C3H6N8O6 in P-1 by LDA (remark: doubtful) → mh* (harmonic average over directions) 5.128 mₑ
monoclinic benzene (C6H6), at a pressure of 2 GPa by r2SCAN+D3(BJ) (remark: doubtful) → mh* (harmonic average over directions) 1.987 mₑ
C2H6S2 in P212121, +1.5% shear strain between [100] and [010] by r2SCAN+D3(BJ)-ATM → mh* (harmonic average over directions) 3.667 mₑ
Sr2Ta2O7 in Cmc21, +2% biaxial strain in the (001) plane by r²SCAN (remark: doubtful) → mh* (harmonic average over directions) 1.917 mₑ